Computed values

HfTiNb2Ge2 (space group I4mm) was studied in PBEsol, where its E_form equals -0.62 eV atom⁻¹.
Within PET-OMAD-S (machine-learned potential), Cd3HgSeTe3 (space group Pmm2) is found to have an E_form of -0.35 eV atom⁻¹.
Sr2CaBN3 (space group P4/mmm) was studied in RPA@r2SCAN, where its E_form equals -1.08 eV atom⁻¹.
SrCdSn2O6 (space group R3) was studied in r²SCAN, where its E_form equals -2.03 eV atom⁻¹.
Zr4SnC2As (space group P-6m2) was studied in LDA, where its E_form equals -1.00 eV atom⁻¹.
Within PBEsol, CaSnSb2O8 (space group Cmmm) (remark: doubtful: it relaxed to a cell whose proportions differ from the given one's by over 8%) is found to have an E_form of -1.79 eV atom⁻¹.
Within r²SCAN, Cu2CdGeS3Te (space group Cm) is found to have an E_form of -0.43 eV atom⁻¹.
Within r2SCAN+rVV10, Zr2Sn (space group I4/mmm) is found to have an E_form of -0.50 eV atom⁻¹.
Ti6Cd2Cu (space group Fmmm) was studied in r2SCAN+SOC, where its E_form equals -0.06 eV atom⁻¹.
Within PBEsol, CoGa2 (space group P4/mmm) is found to have an E_form of -0.32 eV atom⁻¹.
VFe4AlSi2 (space group R-3m) was studied in LDA (remark: doubtful: it includes the strain energy of another functional's geometry), where its E_form equals -0.70 eV atom⁻¹.
Within r²SCAN, TaPt2 (space group I4/mmm) is found to have an E_form of -0.81 eV atom⁻¹.
Within r²SCAN, K2AuCuTe2 (space group P-6m2) is found to have an E_form of -0.72 eV atom⁻¹.
TiWCr2 (space group Fm-3m) was studied in RPA@r2SCAN, where its E_form equals 0.00 eV atom⁻¹.
RhCuGa2 (space group I-4m2) was studied in PBEsol, where its E_form equals -0.41 eV atom⁻¹.
Mg5AsP7 (space group Cm) was studied in LDA (remark: doubtful: it includes the strain energy of another functional's geometry), where its E_form equals -0.43 eV atom⁻¹.
SnSi2Ge2O9 (space group C2) was studied in r²SCAN, where its E_form equals -2.20 eV atom⁻¹.
BaGaAlSe4 (space group P4/nbm) was studied in PET-MAD-S 1.6 (machine-learned potential), where its E_form equals -1.41 eV atom⁻¹.
CsLi2Cl2I (space group P21/m) was studied in r2SCAN+SOC, where its E_form equals -1.95 eV atom⁻¹.
Within SevenNet-0+D3(BJ) (machine-learned potential), In2Ga2Se2STe (space group Cm) is found to have an E_form of -0.49 eV atom⁻¹.
InTiZnGa (space group Pmmm) was studied in AM05, where its E_form equals -0.27 eV atom⁻¹.
MgCdZn3SSe4 (space group Cm) was studied in r²SCAN, where its E_form equals -0.96 eV atom⁻¹.
Ba2IrCu (space group Amm2) was studied in LDA, where its E_form equals -0.01 eV atom⁻¹.
LaMgNi2Ga2 (space group P-3m1) was studied in PBEsol, where its E_form equals -0.48 eV atom⁻¹.